Calculated properties

Crystal  System  Method  Remark  Initial-state O 1s binding-energy shift (relative to its element's mean in the defect-free film) [eV]  Initial-state O 1s binding-energy shift (relative to the same atom without the defect) [eV]
amorphous form of InGaZnO4  O atom (bonded to 2 In and 1 Ga; 2.55 Å from the defect) at interstitial H (charge -1; as H on metal; nearest metals Zn at 1.7 Å, In at 1.8 Å, Ga at 2.9 Å, Zn at 3.0 Å and In at 3.2 Å)  DFT (r2SCAN)  not checked against measurements; a learned potential made the glass; usually not the lowest form at this charge; includes a lasting rearrangement of the glass; without the cell's charged background, about 0.2 eV higher per unit of positive charge; with the core hole its sign may differ  -0.45  -0.34